crystal; symmetry; case; theory; remark; result
N_O in a-InGaZnO4 (cooling rate 3 K/ps); -; original O-site coordination: Ga, Zn and In at 1.87, 2.06 and 2.12 Å, respectively; r2SCAN; "a learned potential made the glass; not checked against measurements, and a related check on crystals missed; one site in one model"; "incorporation energy of ½N2 into the O vacancy (initial charge 0, final charge -1, Fermi energy at the CBM, negative if exothermic) -0.08 eV; incorporation energy of ½N2 into the O vacancy (initial charge +2, final charge -1, Fermi energy at the CBM, negative if exothermic) 0.19 eV"
gaseous SiMe3; -; name: trimethylsilyl radical; ωB97M-V//ωB97X-D3(BJ); -; "proportion of Si 3p character in the vertically ionised molecular orbital 65 %; proportion of Si 3s character in the vertically ionised molecular orbital 11 %; proportion of H 1s character in the vertically ionised molecular orbital 11 %; proportion of C 2p character in the vertically ionised molecular orbital 7 %; RMS radius of the orbital vacated by vertical ionization 1.7 Å"
an extra Na atom in amorphous TeO2; -; charge +1, Fermi level at mid-gap, mean over cells' lowest sites; PBEsol on r2SCAN geometries; "not checked against measurements; a learned potential made the glass"; "insertion energy relative to bulk Na -2.28 eV; solution energy relative to a free Na atom -3.43 eV"
fluorinated monoclinic ZrO2(-111) surface at a F coverage of 18.0 nm⁻²; -; reaction Zr* + 4 F* + 3 SiBr4(g) → Zr vacancy + ZrFBr3(g) + 3 SiFBr3(g) at a top Zr atom (originally bonded to already come out onto the surface, 6.4 Å from its site, and has 6 F), rebuilt surface geometry, in-plane cell area 1.33 nm²; ωB97M-V//r2SCAN+rVV10; "r2SCAN+rVV10 missed its lab check on which materials etch; the surface has many rebuilt forms, and lower ones may exist; the surface is metastable, as it has a lower form"; ΔE_rxn per atom removed (overall reaction) 1.57 eV
CH2C adsorbed on Si-terminated ZrSi2(021) (axes c < a < b); -; -; rev-vdW-DF2; -; "sum of net atomic Bader charges over the adsorbate -1.34 e; Δφ on adsorption at 0.92 nm² per adsorbate -0.24 eV; maximum harmonic vibrational wavenumber of the adsorbate 3030 1/cm"
an adlayer of atomic O on Ni/Si-terminated NiSi(010) (axes b < a < c); -; 1.16 nm² cell; rev-vdW-DF2; "the surface itself rearranges; at best metastable in rev-vdW-DF2; may be far too high, as forms that rebuild the surface were set aside"; "WF at 17.3 per nm² 6.16 eV; q_Bader per adsorbate (average, 17.3 nm⁻²) -1.48 e"
Pca21-phase HfO2 in which Zr fills adjacent cation planes normal to a in turn, on 75% of the cation sites; -; fully relaxed (zero stress), Zr24Hf8O64 supercell, single ferroelectric domain, Voigt axes 1 ∥ long lattice vector and 3 ∥ P counted from fluorite; LDA; not checked against measurements; "piezoelectric coefficient e33 -1.70 C/m²; piezoelectric coefficient e31 -1.23 C/m²; piezoelectric coefficient e32 -1.63 C/m²; piezoelectric coefficient e15 -0.18 C/m²; piezoelectric coefficient e24 0.75 C/m²"
diamond cubic Si; Fd-3m; Sn on Si's site next to interstitial C, charge -1, spin 1/2, about Cs symmetry, nucleus: Si with 1 C at 1.79 Å and 3 Si at 2.32 to 2.41 Å, 3.1 Å from the atom with the most spin; r2SCAN on HSE06 geometries; probably depends on the cell's size; site spin magnetisation (Voronoi-cell integration) 0.012 electrons
hydroxylated wurtzite ZnO(0001), with 5.6 bridging OH per nm², after adsorbing 7.4 HCl per nm²; -; 1.08 nm² cell; r2SCAN+rVV10; "a rebuilt layer, which a real surface needn't reach; the polar slab has an unscreened field"; "mean q_Bader(Zn) before modification, lifted surface Zn bonded to 1 added Cl atoms 1.34 e; Bader charge after modification (mean), lifted surface Zn bonded to 1 added Cl 1.30 e; average length of the intact Zn–O back bonds before surface modification (lifted surface Zn bonded to 1 added Cl) 2.155 Å; average length of the intact Zn–O back bonds after surface modification (lifted surface Zn bonded to 1 added Cl) 1.966 Å"
amorphous multicomponent oxide with In, Ga and Zn cations in a mole ratio of 5:1:6; -; "O atom (bonded to 1 In and 3 Zn; 2.98 Å from the defect) at an O vacancy holding one H (charge +1; as H on metal; the missing O was bonded to 2 In and 2 Zn; nearest metals Zn at 2.2 Å, In at 2.2 Å, Zn at 2.6 Å, Zn at 2.6 Å and In at 2.7 Å)"; r2SCAN; "not checked against measurements; a learned potential made the glass; without the cell's charged background, about 0.2 eV higher per unit of positive charge; with the core hole its sign may differ"; "initial-state chemical shift of the O 1s binding energy from its mean in the defect-free film 0.28 eV; O 1s binding energy shift in the initial-state approximation, relative to the same atom without the defect 0.00 eV"
amorphous indium-zinc oxide (5:1 In:Zn); -; "O atom (bonded to 3 In and 1 Zn; 2.52 Å from the defect) at an O vacancy (charge 0; the missing O was bonded to 4 In; nearest metals In at 2.0 Å, In at 2.1 Å, In at 2.3 Å, In at 2.4 Å and In at 3.5 Å)"; HSE06 on r2SCAN geometries; "such values missed their lab check; a learned potential made the glass; it may ionize in a larger cell"; ¹⁷O quadrupole coupling constant (C_Q) 2.11 MHz
K6ZnBi5; Pmmn; r2SCAN structure, axes a < c < b; r2SCAN + Boltzmann transport with a constant relaxation time; "this method missed its lab check on Hall coefficients for a constant mean free path; without dispersion, so weakly bound layers or chains may lie too far apart; its Fermi surface is small, so slight doping could change this greatly; the mean Hall coefficient's sign depends on the scattering that is assumed; so anisotropic that a polycrystal's value can lie far from the mean; numerically unsure, as it hardly conducts in one direction"; "normal Hall coefficient at 295 K (low field along a, negative for n-type conduction) -477 ×10⁻¹⁰ m³/C; normal Hall coefficient at 295 K (low field along b, negative for n-type conduction) -39.0 ×10⁻¹⁰ m³/C; low-field ordinary RH (295 K, H ∥ c) -9.27 ×10⁻¹⁰ m³/C; direction-averaged initial slope dρ_H/dB of the ordinary Hall resistivity at 295 K (negative if electron-like) -175 ×10⁻¹⁰ m³/C"